reactant adduct in the vapor-phase protolysis step RhClI2 + HI → RhI3 + HCl, S = 0; r²SCAN-D4//ωB97X-D3(BJ) (remark: not checked against measurements; a ground state's spin is unsure); enthalpy relative to the separated reactants at 298 K -48.1 kJ mol⁻¹
bare m-ZrO2(-111) surface, C atom (bonded to 3 H and S) of intact adsorbed MeSH, surface coverage 0.75 nm⁻²; PBEsol ΔSCF on r²SCAN+rVV10 geometries (remark: its lab check passed, but had no case like this; at best metastable, as a reacted form is lower); C 1s core ionization energy (relative to the vacuum level of the surface with no adsorbate, calibrated using one experimental peak) 290.80 eV
titanium diboride (#191), AlB2-type phase, under pure shear stress on (10-10) along [-12-10]; r²SCAN; bond length d of the most stretched B–B pair at a shear strain of 17.5% 1.880 Å; bond length d of the most stretched B–B pair at a shear strain of 21% 1.915 Å; bond length d of the most stretched B–B pair at a shear strain of 24.5% 1.956 Å; bond length d of the most stretched B–B pair at a shear strain of 28% 2.026 Å; bond length d of the most stretched B–B pair at a shear strain of 29.8% 2.095 Å; bond length d of the most stretched B–B pair at a shear strain of 30.6% 2.144 Å
CH2NH2 at Al-terminated ZrAl3(110) (D0₂₃ phase); rev-vdW-DF2; d_min(C–Al), adsorbate C to surface Al 2.05 Å; d_min(N–Al), adsorbate N to surface Al 2.02 Å; carbon–hydrogen bond length in the adsorbate 1.10 Å; carbon–nitrogen bond length in the adsorbate 1.51 Å; nitrogen–hydrogen bond length in the adsorbate 1.03 Å
vanadium disilicide (#180), diffusion of interstitial nitrogen, fast-diffusion direction, which lies in the (001) plane, NH3/H2 atmosphere at 1 bar per gas, dilute-limit model excluding compound formation; PBEsol + harmonic transition-state theory on rescaled r²SCAN geometries and vibrations (remark: not checked against measurements); log10 P (permeability in atoms/m/s, T = 100 °C) -18.1; log10 P (permeability in atoms/m/s, T = 400 °C) 0.2; log10 P (permeability in atoms/m/s, T = 800 °C) 9.0
germanium, complex of substitutional carbon and substitutional bismuth, at the measured lattice, charge +1, atom: Ge with 1 C at 2.08 Å and 3 Ge at 2.48 to 2.50 Å, 2.1 Å from the defect; r²SCAN; net Bader charge on Ge in the ground state 0.34 e; change in Ge Bader charge relative to the perfect crystal 0.34 e
the reaction N2H4* → 2 NH2* on Ru(0001) precovered with 2.9 tmm per nm², 1.02 nm² cell, tmm: trimethylenemethane; rev-vdW-DF2 (remark: not checked against measurements); energy change of the surface reaction, each species adsorbed on its own -1.73 eV
C-on-O substitutional defect near the amorphous Al2O3/amorphous InGaZnO4 heterointerface, 1.2 Å into the a-InGaZnO4 from interface 1; HSE06 (remark: one site in one model; shallow levels aren't counted; includes a wider rearrangement of the stack; its depth differs with its charge); most stable defect charge state with the Fermi energy at the amorphous InGaZnO4 valence-band edge 6 e; equilibrium charge state at EF = EC in a-InGaZnO4 4 e
tungsten carbide (#187), beryllium substitutional on carbon; optB86b-vdW on r²SCAN geometries (remark: not checked against measurements); defect formation energy of dissolved Be, carbon chemical potential from diamond, Be from its bulk 3.60 eV
antipolar orthorhombic (Pbca) HfO2 with Y on 12.5% of the cation sites and compensating vacancies on 3.12% of the O sites, clamped to the polar phase's (001) plane at 0% biaxial strain, in its own lowest orientation, one quasi-random Hf28Y4O62 cell; r²SCAN+rVV10; Bader charge of Y (average) 2.25 e; Bader charge of Hf (average) 2.72 e; Bader charge of O (average) -1.37 e
titanium (#194), free-standing [0001] nanowire (d = 0.58 nm), 7-atom repeat unit; r²SCAN (remark: partly reconstructed from the ideal cut; a lower magnetic state may have been missed; magnetic here, unlike the bulk, perhaps spuriously); maximum atomic magnetic moment 1.60 μ_B; minimum atomic magnetic moment m_min (negative when opposite to the largest moment) -1.26 μ_B; signed sum of atomic magnetic moments in the 7-atom cell 1.62 μ_B
a regular Si-O bond near the interface of SiO2 on Si(001), 0.7 Å into the amorphous SiO2 from interface 1, total charge 0, reaction: among the atoms of Si-O + HF, a step that breaks F-H and forms Si-F and O-H; r²SCAN+rVV10 (remark: one path at one site in one model; the reactants have a lower arrangement; not checked against measurements); energy of reaction (final minus initial state) 0.55 eV